Computed values

r2SCAN+U predicts that Cs2Cu3NiF10 [P-1, No. 2] has a ΔEf of -2.28 eV per atom.
r2SCAN+rVV10 gives Sc4C3 [I-43d, No. 220] a ΔEf of -0.67 eV per atom.
r²SCAN predicts that InZr2Te4 [P2/m, No. 10] has a ΔEf of -0.88 eV per atom.
r²SCAN gives Dy2V2O7 [Fd-3m] a ΔEf of -3.27 eV per atom.
r2SCAN+rVV10 predicts that Li2HgSnSe4 [I-42m] has a ΔEf of -0.79 eV per atom.
r²SCAN predicts that Zr3Co8Cu [R-3m, No. 166] has a ΔEf of -0.16 eV per atom.
r2SCAN+rVV10 predicts that TlBi2F7 [P21/c, No. 14] has a ΔEf of -2.47 eV per atom.
r2SCAN+U predicts that Gd3CuO6 [P-1] has a ΔEf of -3.02 eV per atom.